Simulation summary

Calculations on the reaction N-SiMe(NMe2)2* + NH3 → N-SiMe(NH2)(NMe2)* + HNMe2 (co-reactant's ligand exchange; following N-H* + SiMe(NMe2)3 → N-SiMe(NMe2)2* + HNMe2; the grafted Si is bonded to one NH of the surface) on NH2/NH-terminated β-Si3N4(0001) (6.0 and 6.0 nm⁻², respectively) (1.50 nm² supercell) with r²SCAN+rVV10 yield a final-state Si–N bond length (new bond) of 1.72 Å.
With r²SCAN+rVV10, we obtain for the reaction Si-H* + W(NtBu)2(NMe2)2 → Si-NMe2* + WH(NtBu)2(NMe2) (ligand's swap with surface hydrogen) on Si(100)-(2×1), with one H on each dimer atom (1.18 nm² cell) a final-state Si–N bond length (new bond) of 1.73 Å.